Computed values

## HfZr2TaSe8 (space group C2/m)
r²SCAN+D3(BJ) results
shortest distance from Zr to its first shell of neighbours: 2.669 Å
longest distance from Zr to its first shell of neighbours: 2.675 Å

## monoclinic ZrHfN2 (space group C2/m, No. 12)
PBEsol results
shortest distance from Zr to its first shell of neighbours: 2.267 Å
longest distance from Zr to its first shell of neighbours: 2.287 Å